DFT results

| compound | space group | functional | calculated E_g [eV] |
|---|---|---|---|
| Ba2NCl | R-3m | PBE0@PBE | 2.70 |